First-principles data

Ge₂Si [No. 156] by DFT (PBEsol) → average volume per atom 22 Å³/atom